DFT results

| Crystal | Space group | Method | Result |
|---|---|---|---|
| CaLuZn4 | F-43m | DFT-r2SCAN | density 7.122 g/cm³; mean distance to the nearest neighbour 2.844 Å; lattice constant a 7.631 Å; mean distance from the Lu site to its 16 nearest neighbours 3.198 Å |
| Ag<sub>2</sub>AsGaO<sub>4</sub> | P-3m1 | DFT-r2SCAN | density 6.762 g/cm³; mean distance to the nearest neighbour 2.073 Å; lattice constant a 3.075 Å; lattice constant c 12.73 Å; mean distance from the As site to its 6 nearest neighbours 2.140 Å |
| La2Pd2SiAs | P-6m2 | DFT-r2SCAN | density 7.282 g/cm³; mean distance to the nearest neighbour 2.750 Å; lattice constant a 4.325 Å; lattice constant c 8.356 Å; mean distance from the Si site to its 3 nearest neighbours 2.497 Å |
| Li<sub>3</sub>OI | Pm-3m | DFT-PBEsol | density 3.935 g/cm³; mean distance to the nearest neighbour 2.222 Å; lattice constant a 4.103 Å; mean distance from the Li site to its 2 nearest neighbours 2.052 Å |
| GaZn<sub>2</sub>AuSr | Imm2 | DFT-r2SCAN | density 7.767 g/cm³; mean distance to the nearest neighbour 2.729 Å; lattice constant a 4.373 Å; lattice constant b 4.387 Å; lattice constant c 10.81 Å; mean distance from the Au site to its 5 nearest neighbours 2.629 Å |
| Pb<sub>3</sub>SiCl<sub>2</sub> | C2/m | DFT-r2SCAN | density 6.582 g/cm³; mean distance to the nearest neighbour 2.894 Å; mean distance from Pb to its 6 nearest neighbours 3.133 Å |
| InGa2BP4 | R3m | DFT-r2SCAN | density 4.159 g/cm³; mean distance to the nearest neighbour 2.244 Å; lattice constant a 3.782 Å; lattice constant c 37.60 Å; mean distance from the P site to its first shell of neighbours 2.306 Å |
| SnSr<sub>4</sub>As | Cmcm | DFT-r2SCAN | density 4.203 g/cm³; mean distance to the nearest neighbour 3.294 Å; lattice constant a 6.970 Å; lattice constant b 17.56 Å; lattice constant c 7.027 Å; mean distance from the Sn site to its 9 nearest neighbours 3.484 Å |
| Sn<sub>3</sub>Si<sub>2</sub>Ge<sub>4</sub>C<sub>3</sub> | Cm | DFT-r2SCAN | density 5.445 g/cm³; mean distance to the nearest neighbour 2.111 Å; lattice constant a 6.495 Å; lattice constant b 11.25 Å; lattice constant c 6.537 Å; β of the conventional cell 109.3 ° |
| Zn<sub>2</sub>Cu<sub>6</sub>N | Fm-3m | DFT-r2SCAN | density 8.325 g/cm³; mean distance to the nearest neighbour 2.105 Å; lattice constant a 7.487 Å; mean distance from the Cu site to its first shell of neighbours 1.950 Å |
| Ga<sub>2</sub>Se<sub>2</sub>Te | C2/m | DFT-PBEsol | density 5.936 g/cm³; mean distance to the nearest neighbour 2.549 Å; mean distance from Ga to its 6 nearest neighbours 2.690 Å |
| Zn<sub>2</sub>Hg<sub>2</sub>TeS<sub>3</sub> | Cm | DFT-r2SCAN | density 6.355 g/cm³; mean distance to the nearest neighbour 2.433 Å; lattice constant a 13.80 Å; lattice constant b 4.081 Å; lattice constant c 7.131 Å; β of the conventional cell 100.4 ° |
| Ti<sub>4</sub>CuRh<sub>3</sub> | P4/mmm | DFT-r2SCAN | density 8.009 g/cm³; mean distance to the nearest neighbour 2.657 Å; lattice constant a 3.080 Å; lattice constant c 12.32 Å; mean distance from the Ti site to its 8 nearest neighbours 2.667 Å |
| SnAlTa<sub>6</sub> | Pm-3 | DFT-r2SCAN | density 14.21 g/cm³; mean distance to the nearest neighbour 2.669 Å; lattice constant a 5.240 Å; mean distance from the Sn site to its 12 nearest neighbours 2.938 Å |
| MnTa<sub>2</sub>Ti<sub>2</sub> | Fmmm | DFT-PBEsol | density 10.94 g/cm³; mean distance to the nearest neighbour 2.658 Å; mean distance from Ta to its 14 nearest neighbours 3.067 Å |
| PdAuIn2 | Fm-3m | DFT-r2SCAN | density 11.82 g/cm³; mean distance to the nearest neighbour 2.897 Å; lattice constant a 6.690 Å; mean distance from the Au site to its 8 nearest neighbours 2.897 Å |